DFT results

Task: estimate the r2SCAN-D4//ωB97X-D3(BJ) result for the gas-phase dissociative ionization e⁻ + Mo(NtBu)F → Mo(NtBu) + F⁺ + 2 e⁻ (remark: not checked against measurements; a ground state's spin is unsure).
Answer: 0 K thermochemical limit for the reaction 24.19 eV

Task: estimate the PBE0-D3(BJ)//ωB97X-D3(BJ) result for the AsH3⁺ + ZrCl4 + 2e⁻ fragmentation channel of gas-phase ZrCl4(AsH3) under electron impact (remark: not checked against measurements).
Answer: 0 K thermochemical limit for the reaction 10.03 eV

Q: What does PBE0-D3(BJ)//ωB97X-D3(BJ) give for the gas-phase dissociative electron attachment e⁻ + TiCpCl → TiCp⁻ + Cl (remark: not checked against measurements; a ground state's spin is unsure)?
A: The 0 K thermochemical limit for the reaction is 5.11 eV.

Task: estimate the r2SCAN-D4//ωB97X-D3(BJ) result for dissociative ionization of gaseous MoI4 into MoI3 + I⁺ + 2 e⁻ by electron impact (remark: not checked against measurements; includes a large, rough spin-orbit shift).
Answer: 0 K thermochemical limit for the reaction 12.86 eV

Task: estimate the ωB97M-V//ωB97X-D3(BJ) result for the gas-phase dipolar dissociation e⁻ + NiCl2(PH3) → NiCl2⁻ + PH3⁺ + e⁻ (remark: not checked against measurements).
Answer: 0 K thermochemical limit for the reaction 7.65 eV

Q: What does ωB97M-V//ωB97X-D3(BJ) give for the gas-phase dissociative electron attachment e⁻ + triaz → CH3CHNNNCH(CH3)2 + CH3⁻ (parent molecule: the neutral radical of the 1,3-diisopropyltriazenido ligand) (remark: not checked against measurements)?
A: The 0 K thermochemical limit for the reaction is 1.09 eV.

Q: What does B2GP-PLYP-D3(BJ)//ωB97X-D3(BJ) give for the gas-phase dissociative ionization e⁻ + RhCp(CO)(SMe2) → Rh(CO)(SMe2) + Cp⁺ + 2 e⁻ (remark: not checked against measurements)?
A: The 0 K thermochemical limit for the reaction is 11.83 eV.

Q: What does ωB97M-V//ωB97X-D3(BJ) give for the gas-phase dissociative electron attachment e⁻ + InCl(OiPr) → In(OiPr) + Cl⁻ (remark: not checked against measurements)?
A: The 0 K thermochemical limit for the reaction is -1.53 eV.